Simulation summary

HfSiO$_4$(101) [I4$_1$/amd] with an YNiSb(110) [F-43m] overlayer / r2SCAN+rVV10 / ideal work of separation 1.56 J m-2 / shortest film–substrate distance 2.34 Å / interface dipole (ID) 1.06 eV